the gas-phase dissociative ionization e⁻ + SbH2(OEt) → SbH2⁺ + OEt + 2 e⁻ by PBE0-D3(BJ)//ωB97X-D3(BJ) (remark: not checked against measurements; a structure keeps a stray imaginary mode) => thermochemical threshold energy at 0 K 11.27 eV
gas-phase dissociative ionization e⁻ + Ir(EtCp)(C2H4)2 → Ir(EtCp)(C2H4) + C2H4⁺ + 2 e⁻ by PBE0-D3(BJ)//ωB97X-D3(BJ) (remark: not checked against measurements) => thermochemical threshold energy at 0 K 12.38 eV
gas-phase dissociative ionization e⁻ + BH3(NMe3) → BH3 + NMe3⁺ + 2 e⁻ by CCSD(T)//ωB97X-D3(BJ) (remark: not checked against measurements) => thermochemical threshold energy at 0 K 9.39 eV
gas-phase dissociative electron attachment e⁻ + Ta(tBu)F4 → TaF4 + tBu⁻ by ωB97M-V//ωB97X-D3(BJ) (remark: not checked against measurements) => thermochemical threshold energy at 0 K 2.77 eV
electron-impact fragmentation of TeI2 gas into the cation TeI⁺ and the atomic anion I⁻ by PBE0-D3(BJ)//ωB97X-D3(BJ) (remark: not checked against measurements) => thermochemical threshold energy at 0 K 6.98 eV
gas-phase dissociative electron attachment e⁻ + Mo(CO)5(PMe3) → Mo(CO)5⁻ + PMe3 by B2GP-PLYP-D3(BJ)//ωB97X-D3(BJ) (remark: not checked against measurements) => thermochemical threshold energy at 0 K 0.30 eV
gas-phase dissociative ionization e⁻ + InMe3(SMe2) → InMe2(SMe2) + CH3⁺ + 2 e⁻ by PBE0-D3(BJ)//ωB97X-D3(BJ) (remark: not checked against measurements) => thermochemical threshold energy at 0 K 12.69 eV
the gas-phase dissociative ionization e⁻ + Y(SMe)3 → Y(SMe)2 + SMe⁺ + 2 e⁻ by B2GP-PLYP-D3(BJ)//ωB97X-D3(BJ) (remark: not checked against measurements) => thermochemical threshold energy at 0 K 13.02 eV